First-principles data

| Crystal | Symmetry | System | Method | Remark | Result |
|---|---|---|---|---|---|
| polar orthorhombic (Pca21) Hf0.5Zr0.5O2 with Y on 6.25% of the cation sites, compensating vacancies on 1.56% of the O sites and uncompensated vacancies on 3.12% of the O sites | - | stress-free, one quasi-random Hf15Zr15Y2O61 cell, uniform polarization reversal through the tetragonal structure | PBEsol | the same calculation in r2SCAN+rVV10 missed its lab check; real films switch at far lower fields | Ec (intrinsic, max. path slope, forward) 8.9 MV/cm; intrinsic coercive field from the maximum slope of the switching path, backward 7.4 MV/cm |
| polar o-phase (Pca21) Hf₀.₅Zr₀.₅O₂ (110) film with 8 layers of metal ions and vacuum on both sides | - | polar axis c, Hf and Zr in alternate planes, with 1 HCl taken up on each face per 37 Å² cell | one-shot HSE06 on r2SCAN+rVV10 orbitals and geometries | not checked against measurements; sensitive to the arrangement of H; the k-mesh can miss a band edge | VBM depth below the mean vacuum level of the two faces 8.73 eV; electron affinity E_vac − EC (avg. of both sides) 3.04 eV; calculated Eg (counting any surface states) 5.69 eV |
| amorphous mixed oxide of indium, gallium and zinc in the atomic proportions 10:1:1 | - | In atom (bonded to 5 O and 1 H; to 6 O without the defect; 2.01 Å from the defect) at an O vacancy holding one H (charge -1; as H on metal; the missing O was bonded to 3 In; nearest metals In at 2.1 Å, In at 2.2 Å, In at 2.4 Å, Ga at 2.9 Å and In at 3.5 Å) | HSE06 on r2SCAN geometries | such values missed their lab check, which had only other elements; a learned potential made the glass; it may ionize in a larger cell; metals trap two of the electrons, and in HSE06 such forms are almost never as stable as charge +1; includes a lasting rearrangement of the glass | C_Q (e²qQ/h) of ¹¹⁵In 67 MHz |
| clean Mo(110) | - | reaction Mo(CO)6 → Mo(CO)5* + CO* at a full inhibitor layer of trimethoxy(phenyl)silane (bound by SiPh(OMe)3 → SiC9H13O3* + ½ H2; 1.3 per nm²), 1.54 nm² cell, gas at 10 Pa | transition-state theory on r2SCAN+rVV10 | not checked against measurements; from a constrained structure, not a true saddle; with estimated vibrations | log10 of the net rate per site in s⁻¹ at 150 °C, for this reaction in the absence of competing ones 4.2; log10 of the net rate per site in s⁻¹ at 250 °C, for this reaction in the absence of competing ones 4.2; log10 of the net rate per site in s⁻¹ at 350 °C, for this reaction in the absence of competing ones 4.1 |
| entrance-channel complex of the gas-phase TaCl₅ + CH₃OH → Ta(CH₃O)Cl₄ + HCl protolysis | - | singlet | ωB97X-D3(BJ) | - | tantalum–chlorine distance for the bond that the reaction cleaves 2.35 angstrom; Ta-Cl MBO (bond broken on reaction) 1.04; hydrogen–oxygen distance for the bond that the reaction cleaves 0.97 angstrom; H-O MBO (bond broken on reaction) 0.92; d(Ta–O) for the bond formed by the reaction 2.27 angstrom; Mayer bond order of the new Ta–O bond made by the reaction 0.37 |
| R3m-phase InGaZnO₄ doped on the Ga site at W/(W + Ga) = 11.1 at.% (1.4×10²¹ W atoms/cm³) | - | crystal with Ga and Zn in separate layers, periodic array of neutral dopants, at the undoped r2SCAN lattice, site symmetry m, no spin-orbit coupling | HSE06 on r2SCAN geometries | this method missed its lab check; another form is close in energy, and other methods may prefer it | calculated Δ(EC − EV) on doping for the host-like band edges -0.064 eV |
| Al(C2H5) adsorbed on Al/Ni-terminated NiAl(110) | - | - | rev-vdW-DF2 | - | net charge of the adsorbed species by Bader analysis 0.84 e; Δφ on adsorption at 0.94 nm² per adsorbate -0.42 eV; highest harmonic wavenumber of the adsorbate 2992 cm-1 |
| elementary step CH₂CCH₂* + * → CH₂C* + CH₂* on Cu(111) | - | - | rev-vdW-DF2 | not checked against measurements | reaction energy with each species adsorbed separately 1.07 eV |
| α-cristobalite SiO2(101) with 4.9 single silanols per nm² | - | etch step (*NH)(*O)2SiF + HF(g) + HF(g) → (*O)2SiF2···*NH2 + HF(g) (HF adding across the Si-N back bond, with a second HF as the proton's relay; NH in place of one of the site's O neighbours), 1.63 nm² cell | r2SCAN+rVV10 | - | r(Si-F) at the TS, bond formed 2.22 angstrom; r(F-H) at the TS, bond formed 1.17 angstrom; r(N-H) at the TS, bond formed 1.06 angstrom; F-H distance at the transition state, a bond that the reaction breaks, shorter of two 1.10 angstrom; r‡(F-H), longer of two cleaved bonds 1.61 angstrom; lower bound on the imaginary-mode wavenumber of the transition state 195 cm-1 |
| TiSi2 | Cmcm | free-standing 0.9 nm thick (010) film, 6 atomic layers, both faces Si-terminated and cut 1.99 Å above the next Ti layer, 300 K, current along [001] | PBEsol on rescaled r2SCAN geometries | not checked against measurements | width-normalised ballistic conductance for a chemical potential shift of -0.2 eV 10.7 G₀/nm; width-normalised ballistic conductance for a chemical potential shift of -0.1 eV 11.0 G₀/nm; width-normalised ballistic conductance for a chemical potential shift of +0.1 eV 7.91 G₀/nm; width-normalised ballistic conductance for a chemical potential shift of +0.2 eV 7.19 G₀/nm |
| SrTiO₃ crystallized in a perovskite lattice | - | (001) film clamped to the lattice of SrRuO3, space group Cc, pseudocubic axes a ≤ b, single domain at 0 K and fixed strain | PBEsol | the same calculation in r2SCAN+rVV10 missed its lab check; functionals disagree on how polar it is; seems to include a switch that may be irreversible; the cell is polar, so this may be a frozen ferroelectric's response; its symmetry isn't settled; r2SCAN+rVV10 missed a lab check of how strain shifts anatase's soft mode; omits the quantum motion that keeps real SrTiO3 non-polar | induced polarization along the film normal at E = 1 MV/cm (softer bias polarity) 30.84 μC/cm2; stored energy density at an out-of-plane field of 1 MV/cm in the softer direction 5.54 J/cm³ |
| single adatom of Ru on Ta(110) with one quarter of its top-layer sites taken by Pd | - | - | transition-state theory on PBEsol with r2SCAN+rVV10's prefactor | not checked against measurements; the added element's arrangement is assumed | per-path rate constant for hopping in the lowest-barrier direction at 25 °C 9e-07 s⁻¹; per-path rate constant for hopping in the lowest-barrier direction at 100 °C 0.0045 s⁻¹; per-path rate constant for hopping in the lowest-barrier direction at 250 °C 75 s⁻¹; per-path rate constant for hopping in the lowest-barrier direction at 400 °C 16000 s⁻¹ |